{"formula": "AlN(0001) surface terminated by NH2 on three quarters of the top Al and by NH3 on the remaining quarter", "case": "reaction N-H* + HfCp2Me2 → N-Hf(C5H5)Me2* + CpH (HfCp2Me2 = bis(cyclopentadienyl)dimethylhafnium), supercell area of 1.00 nm²", "xc": "r²SCAN+rVV10", "remark": "other bonds change too; the polar slab has an unscreened field", "length of the new Hf-N bond in the product [Å]": 2.36}
{"formula": "SiGe (F-43m) with Al replacing 3.12% of the Ge atoms (7.3×10²⁰ cm⁻³)", "case": "chemically ordered alloy, periodic neutral impurities, r2SCAN lattice of the undoped host, spin-orbit coupling neglected", "xc": "r2SCAN", "remark": "the same calculation in HSE06 missed its lab check", "calculated change in the band gap on doping (between the host-like band edges) [eV]": -0.047}
{"formula": "Ga2O3", "sg": "No. 12", "case": "isostructural with β-Ga2O3, a > c > b, 104° between a and c, shear plane (100), shear direction [011], remaining stresses relaxed", "xc": "r2SCAN", "volume change (at 21% shear strain) [%]": -0.3, "volume change (at 21.9% shear strain) [%]": -0.1, "volume change (at 22.3% shear strain) [%]": 0.0}
{"formula": "Si2N2O", "sg": "Cmc21", "case": "C on N's site next to a vacancy of O, charge +2, spin 1/2, about C1 symmetry, nucleus: C with 3 Si at 1.80 to 1.81 Å, part of the defect and with the most spin", "xc": "r²SCAN on HSE06 geometries", "net spin on the atom (in its Voronoi cell) [electrons]": 0.789}
{"formula": "ZrO2 in the tetragonal P42/nmc structure with Mg replacing 3.12% of the cations, charge-balanced by vacancies on 1.56% of the O sites", "case": "Zr31MgO63 SQS supercell, one configuration, matched to the polar phase's (111) plane at +2% biaxial strain, own lowest-energy orientation", "xc": "PBEsol", "remark": "the same calculation in r2SCAN+rVV10 missed its lab check; the tetragonal cell is distorted, and is tetragonal only on average", "energy relative to the polar Pca21 film [meV per formula unit]": 3.7}
{"formula": "hcp Ru(0001) / ~10 Å melt-quenched Ti2ON / hcp Ru(0001) junction", "case": "energetically most favorable of 3 small supercell samples, bottom-to-top layer order, in-plane alignment with close-packed rows parallel", "xc": "LDA + Landauer transport", "remark": "the same calculation in r2SCAN missed its lab check on sharp joins of pure metals; a learned potential made the glass; the film is partly ordered; its magnetic state is unsure", "specific resistance [fΩ m²]": 5.44, "mean electron reflection probability [%]": 90.2, "Landauer conductance per area [×10¹⁵ S/m²]": 0.1657}
{"formula": "the gas-phase reaction [Zn(NEtMe)2]2 → 2 Zn(NEtMe)2", "xc": "a collision-limit estimate on ωB97M-V//PBE0-D3(BJ)", "remark": "not checked against measurements", "log10 of an upper bound on the high-pressure rate constant in s⁻¹ (200 °C)": 3.0, "log10 of an upper bound on the high-pressure rate constant in s⁻¹ (300 °C)": 6.1, "log10 of an upper bound on the high-pressure rate constant in s⁻¹ (400 °C)": 8.2}
{"formula": "one W atom on free-standing monolayer h-BN with a four-atom hole (one N and its three neighbours)", "case": "at the transition state for passing through", "xc": "r²SCAN+rVV10", "deformation energy of the sheet [eV]": 2.82}